First-principles data

SevenNet-0 (machine-learned potential) run on O6SnSr2Zr (I4/m) finished: average volume per atom = 14.1 Å3/atom
SevenNet-0 (machine-learned potential) run on AgAlOSe (R3m) (remark: without LO-TO splitting) finished: ω_max(Γ) = 555 1/cm
PBE0 run on InCu7O4 (P2/m) finished: calculated energy gap = 1.61 eV
DFT-LDA run on CoNi3Si8 (Cmmm) finished: calculated energy gap = 0.00 eV